compound & system & theory & remark & result \\
\hline
cyclo[C(CH3)CH2CH2CHCH] adsorbed on Pt(111) & - & RPBE//rev-vdW-DF2 & the same calculation in rev-vdW-DF2 missed its lab check & reaction energy of formation from gaseous CH₄ and gaseous H₂ 6.20 eV \\
Si-O bond-breaking step for hydrogen silsesquioxane (cluster model SiH₂(OSiH₃)-OSiH₃) reacting with HF in water & 3 additional explicit water molecules, 1 M etchant, associative mechanism & r2SCAN-D4/SMD//B3LYP-D4 & this method missed its lab check; the change with temperature is unreliable & log10 k (Eyring, per bond, k in s⁻¹, 80 °C, 1 M etchant) 5.0 \\